First-principles data

crystal, case, functional, remark, stable charge state q for all Fermi levels in the 4H-SiC gap [e]
interstitial O near the interface of SiO2 on the polar faces of 4H-SiC, "0.3 Å into the 4H-SiC from interface 1, the Si face, (0001), of 4H-SiC against SiO2, bonded to 1 C + 1 Si at charge 0, bonded to 4 Si at charge -2", DFT (r2SCAN), one site in one model; shallow levels aren't counted, 0.00